Calculated properties

compound, symmetry, system, method, result
Mn2As2O7, P2_1/c, -, DFT (r2SCAN), computed band gap 1.4 eV
Sr3GeO, Pnma, start: r²SCAN, G0W0@r2SCAN, smallest direct quasiparticle gap from G0W0 on top of r2SCAN 1.05 eV; G₀W₀/r²SCAN gap difference Eg(direct) − Eg(fundamental) 0.00 eV